{"formula": "NaRbTeBr6", "sg": "P312", "xc": "PET-OMat-S (machine-learned potential)", "bulk elastic modulus [GPa]": 8}